First-principles data

With DFT-LDA, we obtain for ScCuIn [P6₃/mmc, #194] an energy of formation of -0.4 eV per atom.

Calculations on Sc₃RuGa₃Ge₂ [P6̄2m, #189] with LAK yield an energy of formation of -0.7 eV per atom.

Calculations on Ga7P5Sb2 [R3m] with GGA-PBEsol yield an energy of formation of -0.3 eV per atom.

With r²SCAN, we obtain for SrInGaSe₄ [I222, #23] an energy of formation of -1.2 eV per atom.

Calculations on MnAuGa [P6₃/mmc, #194] with r²SCAN yield an energy of formation of -0.3 eV per atom.

With GGA-PBEsol, we obtain for K₂ZnSe₂ [Ibam, #72] an energy of formation of -1.0 eV per atom.

With r²SCAN, we obtain for BaCaAuAg [F4̄3m, #216] an energy of formation of -0.5 eV per atom.

With OFR2, we obtain for Au₂InSnSb₂ [R3m, #160] (remark: doubtful: it relaxed to a cell whose proportions differ from the given one's by over 8%) an energy of formation of 0.0 eV per atom.

Calculations on Ga₃AlN₃Sb [Cm, #8] with GGA-PBEsol yield an energy of formation of -0.2 eV per atom.

With PET-OMat-S+D3(BJ) (machine-learned potential), we obtain for ScCuSSe [P3m1, #156] an energy of formation of -1.2 eV per atom.

Calculations on MgRhCuZn [Pmmm] with GGA-PBEsol yield an energy of formation of -0.3 eV per atom.

With r²SCAN, we obtain for LaIn₄AgS₈ [R3m, #160] an energy of formation of -1.0 eV per atom.

With DFT-LDA, we obtain for TlPSSe2 [Immm] (remark: doubtful: it relaxed to a cell whose proportions differ from the given one's by over 8%) an energy of formation of -0.2 eV per atom.

Calculations on Ag₂HgSiSSe₃ [Cm, #8] with BEEF-vdW yield an energy of formation of -0.3 eV per atom.

Calculations on Ge₂InSbSe₅ [R3m, #160] with r²SCAN+rVV10 yield an energy of formation of -0.3 eV per atom.

With DFT-LDA, we obtain for V₃Pd₂ [I4/mmm, #139] (remark: doubtful: it includes the strain energy of another functional's geometry) an energy of formation of -0.2 eV per atom.

With SevenNet-0 (machine-learned potential), we obtain for La₂Ni₈AlSi [Immm, #71] an energy of formation of -0.5 eV per atom.

Calculations on Ga₄B₃P₇ [R3m, #160] with MS1 (remark: doubtful: it includes the strain energy of another functional's geometry) yield an energy of formation of -0.2 eV per atom.

Calculations on Ti₃RuAl₂N₂ [P3m1, #156] with DFT-LDA (remark: doubtful: it includes the strain energy of another functional's geometry) yield an energy of formation of -1.0 eV per atom.

Calculations on Rb₂CsNbSe₄ [I4̄2m, #121] with AM05 (remark: doubtful: it includes the strain energy of another functional's geometry) yield an energy of formation of -1.0 eV per atom.

Calculations on Lu₂AuZn [Pm, #6] with vdW-DF-cx (remark: doubtful: it includes the strain energy of another functional's geometry) yield an energy of formation of -0.6 eV per atom.

With WC, we obtain for In₂AlAs₃ [P3̄m1, #164] an energy of formation of -0.1 eV per atom.

With DFT-LDA, we obtain for ScAg2In4 [P4/mmm] an energy of formation of -0.2 eV per atom.

Calculations on AgAuIn2Bi2 [F222] with r²SCAN+SOC yield an energy of formation of 0.0 eV per atom.

With vdW-DF-cx, we obtain for NbNi₆Al [P6̄m2, #187] (remark: doubtful: it includes the strain energy of another functional's geometry) an energy of formation of -0.4 eV per atom.

Calculations on Zr4GaSnN2 [P-6m2] with rev-vdW-DF2 (remark: doubtful: it includes the strain energy of another functional's geometry) yield an energy of formation of -1.3 eV per atom.

Calculations on KSc₂F₇ [Cmmm, #65] with DFT-LDA yield an energy of formation of -4.0 eV per atom.

With r²SCAN+D3(BJ), we obtain for Y3BiO2S4 [Cm] (remark: doubtful: it includes the strain energy of another functional's geometry) an energy of formation of -2.4 eV per atom.

Calculations on LaCoAl₅ [P4/mmm, #123] with PET-OMat-S (machine-learned potential) yield an energy of formation of -0.4 eV per atom.

With DFT-LDA, we obtain for BaBiO₃ [R3, #146] (remark: doubtful: it includes the strain energy of another functional's geometry) an energy of formation of -2.1 eV per atom.

Calculations on Pt₄NbW₃ [I4/mmm, #139] with GGA-PBEsol yield an energy of formation of -0.3 eV per atom.

With GGA-PBEsol, we obtain for K₂LiScI₂Br₄ [I4/m, #87] an energy of formation of -1.7 eV per atom.